Computed values

| Crystal | Symmetry | Method | Density [g/cm³] | Energy above competing phases [meV/atom] |
|---|---|---|---|---|
| YTh2GeSi4 | Amm2, #38 | HSE06 | 7.17 | 42 |